Pt8Co (I4/mmm) by DFT-r2SCAN => modulus of rigidity 87 GPa, Young's modulus (Y) 235 GPa
Pd3TeO6 (C2/m) by DFT-r2SCAN => modulus of rigidity 55 GPa, Young's modulus (Y) 146 GPa
CrO3 (Pnma) by r2SCAN+rVV10 => modulus of rigidity 25 GPa, Young's modulus (Y) 56 GPa
ZrGd2O5 (Cmcm) by DFT-r2SCAN => modulus of rigidity 44 GPa, Young's modulus (Y) 120 GPa
Be7CuB2 (P4mm) by DFT-r2SCAN => modulus of rigidity 145 GPa, Young's modulus (Y) 328 GPa
NiPSe3 (C2/m) by r2SCAN+rVV10 => modulus of rigidity 22 GPa, Young's modulus (Y) 55 GPa
AlTlTe2 (I4/mcm) by DFT-r2SCAN => modulus of rigidity 15 GPa, Young's modulus (Y) 37 GPa
MgTiTaN3 (P63mc) by DFT-r2SCAN => modulus of rigidity 185 GPa, Young's modulus (Y) 449 GPa